First-principles data

A neutral Ga antisite on the Ir site (site 1 of 2) in GaIr4Sc5 [P4/mmm] (40-atom supercell, referenced to the pure elements) was studied in SOGGA11 (remark: doubtful: it includes the strain energy of another functional's geometry), where its formation energy equals 1.00 eV.
Within r2SCAN+SOC, a neutral Sb antisite on the Se site in CuSbSe [Pnma] (24-atom supercell, referenced to the pure elements) (remark: doubtful: it includes the strain energy of another functional's geometry) is found to have a formation energy of 0.95 eV.
Within LDA, a neutral Cu interstitial in Cd2Sn3ZnO6 [Cm] (24-atom cell, from the pure elements) (remark: doubtful: it includes the strain energy of another functional's geometry) is found to have a formation energy of 1.31 eV.
Within r2SCAN+rVV10, a neutral Fe-site vacancy (8-fold site) in Co4Fe3Si [I4/mmm] (32-atom supercell, referenced to the pure elements) (remark: doubtful: it includes the strain energy of another functional's geometry) is found to have a formation energy of 2.21 eV.
A neutral Sn-site vacancy (next to 3 Ge and 1 Sn) in Sn2Ge5C [Pm] (32-atom supercell, referenced to the pure elements) was studied in PBEsol, where its formation energy equals 0.50 eV.
Within PBEsol, a neutral Ba antisite on the Ag site (site 2 of 3) in BiSn3Ag4Ba2 [P-4m2] (30-atom supercell, referenced to the pure elements) (remark: doubtful) is found to have a formation energy of 1.02 eV.
A neutral Au-on-Ta antisite in Hf2TaAu [P4/mmm] (32-atom cell, from the pure elements) was studied in r2SCAN+rVV10+SOC (remark: doubtful: it includes the strain energy of another functional's geometry), where its formation energy equals -0.66 eV.
A neutral Sb-site vacancy (next to 6 In and 2 Sb) in In6AsSb5 [Amm2] (24-atom supercell, referenced to the pure elements) was studied in PBEsol, where its formation energy equals 0.79 eV.
A neutral Mo-site vacancy (site 4 of 4) in Mo4TaN5 [Amm2] (50-atom supercell, referenced to the pure elements) was studied in PET-OMat-S (machine-learned potential), where its formation energy equals -0.45 eV.
Within r2SCAN, a neutral N-site vacancy (next to 6 Nb) in MoNb3N4 [P-6m2] (32-atom supercell, referenced to the pure elements) is found to have a formation energy of 3.30 eV.
Within TM, a neutral O-site vacancy (site 3 of 3) in Nb2MgO6 [P21/c] (36-atom supercell, referenced to the pure elements) (remark: doubtful: it includes the strain energy of another functional's geometry) is found to have a formation energy of 6.36 eV.
A neutral Ni antisite on the Y site in Ga4ZnNi3Y2 [P-4m2] (30-atom supercell, referenced to the pure elements) was studied in r2SCAN, where its formation energy equals 4.03 eV.